Calculated properties

1. monoclinic K₂BaThS₄ in P2/m, #10: r²SCAN+rVV10 me* (DOS) 0.90 m₀, Nc at room temperature 2.2e+19 cm^-3, ΔE to next CB 0.88 eV, effective mass of a hole (m*h) 1.4 m₀, hole density-of-states effective mass 2.2 m₀, VB effective density of states at room temperature 8e+19 cm^-3
2. Cs4H2S in I-42d: r²SCAN+rVV10 me* (DOS) 1.5 m₀, Nc at room temperature 4.5e+19 cm^-3, ΔE to next CB 0.40 eV, effective mass of a hole (m*h) 2.6 m₀, hole density-of-states effective mass 2.2 m₀, VB effective density of states at room temperature 8.4e+19 cm^-3
3. orthorhombic Li₇(NH)₃(NH₂) in Pna2₁, #33: r2SCAN meta-GGA me* (DOS) 0.54 m₀, Nc at room temperature 1e+19 cm^-3, ΔE to next CB 0.85 eV, effective mass of a hole (m*h) 3.1 m₀, hole density-of-states effective mass 3.7 m₀, VB effective density of states at room temperature 1.8e+20 cm^-3
4. monoclinic Cu₂ScO₄ in C2/c, #15: r2SCAN meta-GGA me* (DOS) 2.0 m₀, Nc at room temperature 7.2e+19 cm^-3, gap to the next-higher conduction band in the same spin channel 0.19 eV, effective mass of a hole (m*h) 15 m₀, hole density-of-states effective mass 20 m₀, VB effective density of states at room temperature 2.3e+21 cm^-3
5. cubic LiBa₄Pa₃S₁₂ in Im3̄m, #229: r²SCAN+rVV10 me* (DOS) 16 m₀, Nc at room temperature 1.5e+21 cm^-3, ΔE to next CB 0.00 eV, effective mass of a hole (m*h) 0.85 m₀, hole density-of-states effective mass 2.8 m₀, VB effective density of states at room temperature 1.1e+20 cm^-3
6. monoclinic Cr₄Zr₃NbF₂₄ in Pm, #6: r²SCAN+U me* (DOS) 12 m₀, Nc at room temperature 1.1e+21 cm^-3, gap to the next-higher conduction band in the same spin channel 0.12 eV, hole density-of-states effective mass 13 m₀, VB effective density of states at room temperature 1.2e+21 cm^-3, energy separation to the next valence band of the same spin 0.16 eV
7. Pb2BiTaO6 in R-3: r2SCAN meta-GGA me* (DOS) 0.78 m₀, Nc at room temperature 1.7e+19 cm^-3, ΔE to next CB 1.20 eV, effective mass of a hole (m*h) 0.60 m₀, hole density-of-states effective mass 1.3 m₀, VB effective density of states at room temperature 3.8e+19 cm^-3
8. rhombohedral YIn₃Se₄ in R3̄m, #166: r²SCAN+rVV10 me* (DOS) 2.3 m₀, Nc at room temperature 8.7e+19 cm^-3, ΔE to next CB 1.12 eV, effective mass of a hole (m*h) 0.22 m₀, hole density-of-states effective mass 0.40 m₀, VB effective density of states at room temperature 6.2e+18 cm^-3
9. triclinic PaBr₁₁ in P1̄, #2: r²SCAN+rVV10 me* (DOS) 11 m₀, Nc at room temperature 9.6e+20 cm^-3, ΔE to next CB 0.08 eV, effective mass of a hole (m*h) 5.3 m₀, hole density-of-states effective mass 7.6 m₀, VB effective density of states at room temperature 5.2e+20 cm^-3
10. monoclinic K₂BrF₈ in C2/m, #12: r2SCAN meta-GGA me* (DOS) 22 m₀, Nc at room temperature 2.6e+21 cm^-3, gap to the next-higher conduction band in the same spin channel 1.69 eV, energy of the opposite-spin conduction band minimum above the CBM 1.69 eV, hole density-of-states effective mass 24 m₀, VB effective density of states at room temperature 3e+21 cm^-3
11. trigonal LaMgCuP₂ in P3m1, #156: r2SCAN meta-GGA me* (DOS) 1.6 m₀, Nc at room temperature 5.2e+19 cm^-3, ΔE to next CB 1.26 eV, effective mass of a hole (m*h) 0.53 m₀, hole density-of-states effective mass 1.0 m₀, VB effective density of states at room temperature 2.5e+19 cm^-3
12. monoclinic Bi₅TiNbWO₁₅ in C2, #5: r2SCAN meta-GGA me* (DOS) 2.2 m₀, Nc at room temperature 8.1e+19 cm^-3, ΔE to next CB 0.69 eV, effective mass of a hole (m*h) 3.6 m₀, hole density-of-states effective mass 4.5 m₀, VB effective density of states at room temperature 2.4e+20 cm^-3
13. β-cesium monoantimonide: r²SCAN+rVV10 me* (DOS) 1.2 m₀, Nc at room temperature 3.3e+19 cm^-3, ΔE to next CB 0.05 eV, effective mass of a hole (m*h) 0.74 m₀, hole density-of-states effective mass 1.0 m₀, VB effective density of states at room temperature 2.5e+19 cm^-3
14. triclinic C₃₂H₂₆F₁₀N₂O₄ in P1̄, #2: r²SCAN+rVV10 me* (DOS) 14 m₀, Nc at room temperature 1.3e+21 cm^-3, ΔE to next CB 0.89 eV, effective mass of a hole (m*h) 26 m₀, hole density-of-states effective mass 14 m₀, VB effective density of states at room temperature 1.3e+21 cm^-3
15. C16H13NO5 in P-1: r²SCAN+rVV10 me* (DOS) 4.8 m₀, Nc at room temperature 2.7e+20 cm^-3, ΔE to next CB 0.05 eV, effective mass of a hole (m*h) 8.5 m₀, hole density-of-states effective mass 8.3 m₀, VB effective density of states at room temperature 6e+20 cm^-3
16. rhombohedral Li₂PbTeO₆ in R3, #146: r2SCAN meta-GGA me* (DOS) 0.49 m₀, Nc at room temperature 8.6e+18 cm^-3, ΔE to next CB 4.48 eV, effective mass of a hole (m*h) 4.8 m₀, hole density-of-states effective mass 12 m₀, VB effective density of states at room temperature 1e+21 cm^-3
17. triclinic C₂H₄LiNaO₅ in P1̄, #2: r²SCAN+rVV10 me* (DOS) 5.6 m₀, Nc at room temperature 3.4e+20 cm^-3, ΔE to next CB 0.06 eV, effective mass of a hole (m*h) 22 m₀, hole density-of-states effective mass 13 m₀, VB effective density of states at room temperature 1.2e+21 cm^-3
18. monoclinic KCe₂Cl₆ in C2/c, #15: r²SCAN+U me* (DOS) 14 m₀, Nc at room temperature 1.3e+21 cm^-3, gap to the next-higher conduction band in the same spin channel 0.10 eV, effective mass of a hole (m*h) 23 m₀, hole density-of-states effective mass 14 m₀, VB effective density of states at room temperature 1.3e+21 cm^-3
19. triclinic RuAs₃ in P1̄, #2: r2SCAN meta-GGA me* (DOS) 0.80 m₀, Nc at room temperature 1.8e+19 cm^-3, ΔE to next CB 0.36 eV, effective mass of a hole (m*h) 1.5 m₀, hole density-of-states effective mass 2.1 m₀, VB effective density of states at room temperature 7.4e+19 cm^-3
20. SrAlIO6 in P-31c: r2SCAN meta-GGA me* (DOS) 0.69 m₀, Nc at room temperature 1.4e+19 cm^-3, ΔE to next CB 0.26 eV, effective mass of a hole (m*h) 9.2 m₀, hole density-of-states effective mass 18 m₀, VB effective density of states at room temperature 2e+21 cm^-3
21. cubic NaSrIrH₆ in F4̄3m, #216: r2SCAN meta-GGA me* (DOS) 1.1 m₀, Nc at room temperature 2.9e+19 cm^-3, ΔE to next CB 2.85 eV, effective mass of a hole (m*h) 25 m₀, energy separation between the two highest valence bands 0.00 eV
22. trigonal Sr₅Bi₂Te₂S₆ in P3̄m1, #164: r²SCAN+rVV10 me* (DOS) 0.39 m₀, Nc at room temperature 6e+18 cm^-3, ΔE to next CB 0.21 eV, effective mass of a hole (m*h) 1.7 m₀, hole density-of-states effective mass 1.4 m₀, VB effective density of states at room temperature 4.1e+19 cm^-3
23. orthorhombic CuH₃IO₆·H₂O in P2₁2₁2₁, #19: r²SCAN+rVV10 me* (DOS) 10 m₀, Nc at room temperature 8.1e+20 cm^-3, gap to the next-higher conduction band in the same spin channel 0.00 eV, effective mass of a hole (m*h) 36 m₀, hole density-of-states effective mass 17 m₀, VB effective density of states at room temperature 1.8e+21 cm^-3
24. BaLa3Cr3TiO12 in Pmmm: r²SCAN+U me* (DOS) 8.6 m₀, Nc at room temperature 6.3e+20 cm^-3, gap to the next-higher conduction band in the same spin channel 0.11 eV, effective mass of a hole (m*h) 5.5 m₀, hole density-of-states effective mass 8.5 m₀, VB effective density of states at room temperature 6.2e+20 cm^-3